Na3Np2SbTe6 (C2/m) / r2SCAN+rVV10 / net magnetic moment μ 0.0 μ_B/atom